Calculated properties

We ran r2SCAN+rVV10 on the reaction Ga(C2H5)2* → GaC2H5* + H* + C2H4(g) (β-hydride elimination; the group's β H atom goes to a surface Ga atom that is three or more bonds from its site) at two bonded surface atoms (Ga-H and Sb-Ga(C2H5)2) on otherwise clean GaSb(110) surface (lateral cell area of 1.58 nm²) (remark: not checked against measurements) and found that its reaction energy to the separated products is 1.49 eV, its reaction energy ΔE before by-product desorption, products adsorbed is 0.86 eV and its desorption energy of the gaseous product is 0.63 eV. We ran r²SCAN on an extra germanium atom in amorphous hydrogenated silicon carbide (a-SiC:H) with H content of 42% (charge state +2, ground-state site in each structural model, averaged over models) (remark: this method missed its lab check; the glass is a bond-switching model; charge or spin leaves the guest in some cells) and found that its nearest-neighbor distance of Ge is 1.66 Å. We ran PBEsol on HSE06 geometries on the W–O complex (W<sub>Hf</sub>–O<sub>i</sub>) in HZO (No. 7) (polar orthorhombic phase, Hf and Zr in alternate (001) planes, charge -2, spin 1, about C1 symmetry, nucleus: Zr with 8 O at 2.06 to 2.87 Å, 3.51 Å from the atom with the most spin) and found that its spin-up minus spin-down electron count in the atom's Voronoi cell is 0.009 electrons. When the reaction Si-H + H2 → Si-H + H2 of one molecule with one Si-H bond in Si-rich hydrogenated amorphous silicon nitride (a-SiN:H, 13 at.% H, Si<sub>52</sub>N<sub>56</sub>H<sub>16</sub> supercell) (at one 1.49 Å bond picked for a low transition state, with the attacked Si bonded to 1 H, 2 N and 1 Si, and the leaving H to 1 Si) is calculated with rev-vdW-DF2 on r2SCAN+rVV10 geometries (remark: barely checked against measurements; the glass is a bond-switching model; other bonds change too; probably about 0.2 eV too low, to judge by coupled cluster on molecules), the relative TS energy ΔE<sub>TS</sub> (w.r.t. the gas-phase reactant and guest-free glass) is 1.83 eV and the ΔE‡ relative to the molecule's lowest minimum beside the bond is 1.95 eV. We ran DD-PBE0 on HSE06 geometries on C on Si's site next to Hf on Si's site in β-Si3N4 (P63/m) (charge -1, spin 1/2, about Cs symmetry, nucleus: Hf with 5 N at 2.01 to 2.30 Å, part of the defect, 2.97 Å from the atom with the most spin) (remark: the isotropic part lacks core polarization) and found that its ¹⁷⁷Hf Fermi contact hyperfine interaction is 52.6 MHz and its ¹⁷⁷Hf anisotropic hyperfine parameter b (A∥ = a + 2b) is -0.83 MHz. We ran dielectric-dependent range-separated hybrid r2SCAN on Cl on N's site beside Cl on N's site in free-standing monolayer h-BN (remark: the conduction band edge is a weakly bound state; such values missed their lab check) and found that its E<sub>c</sub> − ε(1+/0) is 6.54 eV. We ran rev-vdW-DF2 on r2SCAN+rVV10 geometries on the reaction Si-O + HCl → Si-Cl + H-O of one molecule with one Si-O bond in BSG oxide with a 4:15 B-to-Si atomic ratio (simulation cell Si<sub>30</sub>B<sub>8</sub>O<sub>72</sub>) (for cleavage of one 1.62 Å bond selected for a low transition-state energy, where the attacked Si has 4 O neighbors and the departing O has 2 Si neighbors, with an Si–O–Si angle of 127°) (remark: barely checked against measurements; the glass is a bond-switching model; probably about 0.2 eV too low, to judge by coupled cluster on molecules) and found that its relative TS energy ΔE<sub>TS</sub> (w.r.t. the gas-phase reactant and guest-free glass) is 0.82 eV and its ΔE‡ relative to the molecule's lowest minimum beside the bond is 1.25 eV. When Nb on Zn's site in MgZnSe2 (P-4m2) (an ordered alloy) is calculated with r2SCAN+rVV10 (remark: the spin is unsure), the number of unpaired electrons in the +3 charge state is 0.0, the number of unpaired electrons in the +2 charge state is 1, the number of unpaired electrons in the +1 charge state is 2, the number of unpaired electrons in the 0 charge state is 3, the local magnetic moment on the Nb atom in charge state +2, within its PAW sphere is 0.74 Bohr magnetons and the local magnetic moment on the Nb atom in charge state +1, within its PAW sphere is 1.46 Bohr magnetons. We ran HSE on a Mn dopant on a Ge site (Mn<sub>Ge</sub>) in rutile germania (No. 136) (charge 0, spin 3/2, about D2h symmetry, nucleus: O with 2 Ge at 1.87 to 1.91 Å and 1 Mn at 1.88 Å, 1.88 Å from the atom with the most spin, mean of 4 alike) and found that its ¹⁷O principal hyperfine coupling constant (smallest in magnitude) is 0.84 MHz, its ¹⁷O HFC principal value A<sub>ii</sub> (second largest in magnitude) is -5.45 MHz, its ¹⁷O principal hyperfine coupling constant (largest in magnitude) is 7.05 MHz and its core-polarisation term of the isotropic ¹⁷O HFCC is 0.02 MHz. When vacancy-assisted K migration in palladium silicide (No. 189) (Pd-site substitutional–vacancy pair, vacancy also on the Pd site) is calculated with r²SCAN, the potassium Bader net charge in the minimum-energy state is 0.69 e, the magnetic moment of K in the lowest-energy state is 0 Bohr magnetons, the ΔV<sub>rel</sub> (ground state) is 13.9 Å3, the shortest K-Pd distance in the lowest-energy state is 2.89 Å and the shortest K-Si distance in the lowest-energy state is 3.03 Å. When gaseous MoCl5(OSiMe3) (name: pentachloro(trimethylsiloxo)molybdenum) is calculated with ωB97M-V//ωB97X-D3(BJ), the Mo-centred 4d character of the orbital holding the additional electron in the structurally relaxed anion is 60 %, the Cl-centred 3p character of the orbital holding the additional electron in the structurally relaxed anion is 37 % and the RMS radius of the excess-electron orbital in the relaxed anion is 1.8 Å. When the band of the antisymmetric Ru-C stretch of CH bonded to two C and Ru (mixed with the skeletal bend at CH bonded to two C and Ru; 2 modes per cell) at the reacting site after the step RuCp2 → C10H9Ru* + H* (RuCp2 dissociates at a C-H bond of a ring) on adsorbate-free Ru(0001) (A<sub>cell</sub> = 1.0 nm²) is calculated with r2SCAN+rVV10 (remark: the product may have lower forms), the mean length of the bonds involved in the stretch is 2.181 Å, the axial component of the bond's Cartesian interatomic force constant is 6.0 eV/Å² and the proportion of the band due to the named motion is 58 %. We ran HSE06 on r2SCAN geometries on an O atom (bonded to 1 Ga and 2 Zn; 3.00 Å from the defect) at an O vacancy holding one H (charge +1; as H on metal; the missing O was bonded to 2 Ga and 1 Zn; nearest metals Ga at 1.5 Å, Ga at 2.1 Å, Zn at 2.3 Å, Ga at 3.3 Å and Ga at 3.4 Å) in Ga-Zn-O in the amorphous phase (Ga:Zn at. ratio 1:1) (remark: such values missed their lab check; a learned potential made the glass; the sign means little, as η is near 1) and found that its C_Q(¹⁷O) is 4.41 MHz. When the P self-interstitial (P<sub>i</sub>) in gallium(III) phosphide (charge -1, C2 symmetry, local vibrational mode: the highest of 4 found about its light atoms, mainly a stretch of P-P) is calculated with r²SCAN, the fraction of the mode's kinetic energy on one P atom 2.12 Å from the defect P atom is 0.48, the fraction of the mode's kinetic energy localized on the defect's P atom is 0.48 and the angular deviation from ⟨110⟩ of the motion of the phosphorus atom in the defect is 21 degrees. We ran PBEsol on HSE06 geometries on the Ca–Cd complex (Ca<sub>Ga</sub>–Cd<sub>Ga</sub>) in gallium(III) nitride (charge +1, spin 3/2, about C1 symmetry, nucleus: Ga with 4 N at 1.92 to 1.96 Å, 1.96 Å from the atom with the most spin, the higher in isotropic coupling's size of 2 such) (remark: a state with opposed spins is lower; the ground state is unsure) and found that its ⁶⁹Ga nuclear quadrupole coupling eQV_zz/h is 13.5 MHz and its spin-up minus spin-down electron count in the atom's Voronoi cell is -0.001 electrons. We ran HSE06 on r2SCAN geometries on an In atom (bonded to 6 O at 2.11 to 2.24 Å) in amorphous 3:2:1 indium-gallium-zinc oxide (pristine structure from quench run 8) (remark: such values missed their lab check, which had only other elements; a learned potential made the glass) and found that its ¹¹⁵In NQCC (C_Q) is -101 MHz. When the aqueous Ge(OH)<sub>3</sub>-OGe(OH)<sub>3</sub> + HF<sub>2</sub>⁻ reaction (Ge–O cleavage, GeO<sub>2</sub> cluster model) (with 4 extra explicit water molecules and 1 M etchant, via an associative route) is calculated with PBE0-D3(BJ)/SMD//B3LYP-D4 (remark: this method missed its lab check), the ΔG‡(25 °C, largest rise from reactants or any earlier minimum) is 23.7 kJ/mol and the per-bond log10 TST rate (rate in s⁻¹) for 1 M etchant at T = 25 °C is 8.6. We ran DD-r2SCAN on an Al vacancy (V<sub>Al</sub>) in rhombohedral LAO (No. 167) (net spin moment: 3 μB for charge +2, 2 μB for charge +1) (remark: the same atoms are lower as another defect; the spin is unsure; such values missed their lab check) and found that its effective phonon energy ħΩ in charge state +2, along the +2/+1 configuration coordinate is 25 meV, its reorganisation energy λ for q = +1, starting at the q = +2 equilibrium geometry is 1.53 eV, its S<sub>HR</sub> in charge state +1, from the geometry of charge state +2 is 46, its effective phonon energy ħΩ in charge state +1, along the +2/+1 configuration coordinate is 29 meV and its emission FWHM at 0 K for electron capture in charge state +2 is 0.55 eV. When interstitial vanadium (V, which isn't a vacancy) in diamond-cubic Ge (Fd-3m) (at the measured lattice, charge +1, spin 2, about Td symmetry) is calculated with DD-PBE0 on HSE06 geometries (remark: a mean over unlike nuclei or directions), the total germanium spin population is 1.14 electrons and the total vanadium spin population is 2.86 electrons. When one Sb atom filling a single Ti vacancy 1.1 Å beneath the Si/Ti-terminated (0001) facet of Ti<sub>5</sub>Si<sub>3</sub> (Sb displaced from the lattice site after relaxation) is calculated with rev-vdW-DF2 (remark: not fully relaxed; metastable, as a structure with a displaced host atom lies over 1 eV lower), the height of Sb relative to the top atomic plane of the clean surface is 1.21 Å, the Sb displacement from the ideal lattice site is 2.34 Å, the distance between Sb and the closest Si atom is 2.68 Å, the distance between Sb and the closest Ti atom is 3.24 Å, the atoms-in-molecules (AIM) charge of antimony is -0.19 e and the maximum host-atom displacement is 0.16 Å. When a V_O–NH complex near the o-Hf<sub>0.5</sub>Zr<sub>0.5</sub>O<sub>2</sub>(100)/a-Al<sub>2</sub>O<sub>3</sub> interface (0.0 Å into the a-Al<sub>2</sub>O<sub>3</sub> from interface 1) is calculated with HSE (remark: one site in one model; the passivant doesn't stay bonded at the defect), the net magnetic moment (spin only) in charge state +1 is 1 Bohr magnetons and the Hirshfeld spin population of the most spin-polarized atom, N, charge state +1 is 0.71 Bohr magnetons. When the reaction CHCHCH* + O* → CHCHC* + OH* on Rh(100) is calculated with r2SCAN+rVV10//rev-vdW-DF2 (remark: not checked against measurements), the energy change of the surface reaction, each species adsorbed on its own is 0.20 eV. We ran rev-vdW-DF2//r2SCAN+rVV10 on the reaction O-H* + Ta(NMe2)5 → O-Ta(NMe2)4* + HNMe2 (first ligand exchange) on hydroxylated h-La<sub>2</sub>O<sub>3</sub>(0001) with 10.0 OH/nm² (lateral cell area of 1.20 nm²) (remark: r2SCAN+rVV10 missed its lab check on barriers) and found that its activation barrier relative to the adsorbed state is 0.21 eV, its transition-state energy relative to the separated reactants is -0.69 eV, its E<sub>b</sub>,rev referenced to the adsorbed products is 0.92 eV and its max(E<sub>j</sub> − E<sub>i</sub>) over all states i and later states j of the reaction path, including the desorbed state is 0.21 eV. When the C–S complex (C<sub>N</sub>–S<sub>N</sub>) in aluminum nitride (charge +1, spin 1/2, about Cs symmetry, nucleus: Al with 3 N at 1.87 to 1.89 Å and 1 C at 2.03 Å, 2.03 Å from the atom with the most spin) is calculated with PBEsol on HSE06 geometries (remark: the isotropic part lacks core polarization), the ²⁷Al Fermi contact coupling A<sub>iso</sub> is 37.7 MHz and the ²⁷Al anisotropic hyperfine constant b (A∥ = a + 2b) is 13.5 MHz.